Simulation summary

According to r²SCAN+rVV10, Cs2TlAgCl6 [Fm-3m] has a magnetic moment of 0.0 μB per atom.
At the PBE level, Hf3Ta5Rh10Al2 [P4/mmm] shows a magnetic moment of 0.0 μB per atom.
At the r²SCAN+rVV10 level, Yb2MgI6 [P-31m] shows a magnetic moment of 0.0 μB per atom.
At the r2SCAN level, Co(OH)2 [Fdd2] shows a magnetic moment of 0.0 μB per atom.
According to r2SCAN, Ba2InTaO6 [P4/mmm] has a magnetic moment of 0.0 μB per atom.
At the PBE level, HfGeS [P4/nmm] shows a magnetic moment of 0.0 μB per atom.
At the HSEsol level, SiS2 [Pnma] shows a magnetic moment of 0.0 μB per atom.
According to r²SCAN+rVV10, K2FeCl5 [C2/c] has a magnetic moment of 0.0 μB per atom.
According to r²SCAN+rVV10, Si3As4Te3 [R3m] has a magnetic moment of 0.0 μB per atom.
At the r²SCAN+rVV10 level, KCa2Cd2P3 [R-3m] shows a magnetic moment of 0.0 μB per atom.
At the r2SCAN level, LiFe2CuAs2 [P4/nmm] (remark: the magnetic order is undecided) shows a magnetic moment of 0.9 μB per atom.
According to r2SCAN, MgOs2O6 [P2_1/c] has a magnetic moment of 0.0 μB per atom.
At the r²SCAN+U level, Li2VO3 [C2/m] shows a magnetic moment of 0.0 μB per atom.
According to PBE, LiScSi2O6 clinopyroxene [C2/c] has a magnetic moment of 0.0 μB per atom.
According to r2SCAN, CeIr5Si2 [Immm] has a magnetic moment of 0.0 μB per atom.
At the r²SCAN+rVV10 level, TaTe2Br6 [P-1] shows a magnetic moment of 0.0 μB per atom.